Simulation summary

Crystal & Case & Functional & Remark & d_min(Cu–Cu) [Å] & Longest Cu–Cu bond length [Å] & Copper–silicon bond distance to the adsorbate [Å] \\
\hline
clean Cu(100) surface & surface Cu atom (bonded to 8 Cu, and to Si of the adsorbate; level with the adsorbate-free surface's top heavy atom) beside reacted SiH4 (split into SiH2 (on Cu) and 2 × H (on Cu)), at a coverage of 0.99/nm² & r2SCAN+rVV10 & other products may be lower & 2.49 & 2.52 & 2.46 \\